Calculated properties

| Compound | Space group | System | Method | Remark | Result |
|---|---|---|---|---|---|
| Ni grown pseudomorphically on Ti(0001) | - | - | rev-vdW-DF2 | the same calculation in r2SCAN+rVV10 missed its lab check on wetting; the slab's magnetism may be an artefact | per-atom energy of deposited monolayer 1 relative to the unstrained bulk metal (negative if the film wets the substrate) -0.40 eV; energy change per atom on transferring metal from its unstrained bulk to monolayer 2 0.79 eV; energy change per atom on transferring metal from its unstrained bulk to monolayer 3 0.35 eV; change in surface free energy from the first ML at 0 K, with the metal chemical potential set to the bulk metal -0.86 J m⁻²; ΔE$_{bury}$ per atom (first ML beneath one substrate layer) 0.25 eV |
| one Au atom on a free-standing 1H-WS$_2$ sheet with an isolated W vacancy | - | - | rev-vdW-DF2 on r2SCAN+rVV10 geometries | the same calculation in r2SCAN+rVV10 missed its lab check; may not be converged | saddle-point energy for passing through, measured from the free-atom limit -3.00 eV; saddle-point energy for permeation through the sheet, relative to an adatom on the pristine sheet -2.18 eV |
| gaseous PtOCl | - | name: chlorooxoplatinum | ωB97X-D3(BJ) | a ground state's spin is unsure | q$_{Hirshfeld}$(Pt) 0.38 e; q$_{Hirshfeld}$(O) -0.21 e; q$_{Hirshfeld}$(Cl) -0.17 e; Hirshfeld spin population on the Pt atom 0.33; Hirshfeld spin population on the O atom 0.67; Hirshfeld spin population on the Cl atom 0.01 |
| amorphous InGaZnO4 of low density (5.24 g/cm³) | - | O atom (bonded to 2 In and 1 Ga at 1.85 to 2.08 Å), defect-free, quenched sample 6 | LAK on r2SCAN geometries | such values missed their lab check; a learned potential made the glass | ¹⁷O quadrupole coupling C_Q (eQV_zz/h) 4.13 MHz |
| amorphous In-Ga-Zn-O (In:Ga:Zn = 1:2:1) | - | Zn atom (bonded to 4 O at 1.96 to 2.10 Å), defect-free, quenched sample 4 | r2SCAN with semicore states | such values missed their lab check; a learned potential made the glass | ⁶⁷Zn NMR quadrupolar coupling parameter C_Q 24.4 MHz |
| F_O in amorphous In-Ga-Zn-O (In:Ga:Zn = 2:1:1) | - | at an O site originally bonded to Zn at 1.98 Å, In at 2.07 Å, In at 2.15 Å, In at 2.28 Å | HSE06 | a learned potential made the glass; not checked against measurements; one site in one model | (-1/+1) defect level below the bottom of the conduction band -0.51 eV |
| cubic aluminum | Fm-3m | (111) cleavage through a layer of interstitial H, 1.61 H per nm² or 1 per 9 primitive cells of the plane, neutral cell, cut between atomic planes 2.30 Å apart | r²SCAN | not checked against measurements | W$_{sep}$(with H) − W$_{sep}$(pure) per H atom for rigid cleavage -0.52 eV; critical cleavage stress σ$_c$ for rigid separation 12.6 GPa; change in peak cohesive stress (σ$_{max}$ − σ$_{max}$,pure)/σ$_{max}$,pure -7.9 % |
| bare TiN(100) versus amorphous Al$_2$O$_3$ with 7.2 OH per nm² | - | initial uptake of tetrakis(dimethylamido)molybdenum after the inhibitor aniline (100 Pa; a layer with a one-molecule gap in each cell wherever it stays), precursor at 10 Pa | transition-state theory on rev-vdW-DF2//r2SCAN+rVV10 (no better than guessing on published processes) | this method missed its lab check on sticking probabilities; first steps on ideal surfaces, not a film's selectivity; one patch of a glass that a learned potential made; the slab has a lower form; this approach missed its lab check on selectivity; uptake on TiN(100) is rough | base-10 logarithm of the TiN(100)-to-Al$_2$O$_3$ uptake rate ratio at 150 °C -24.4; base-10 logarithm of the TiN(100)-to-Al$_2$O$_3$ uptake rate ratio at 250 °C -21.1; base-10 logarithm of the TiN(100)-to-Al$_2$O$_3$ uptake rate ratio at 350 °C -18.1 |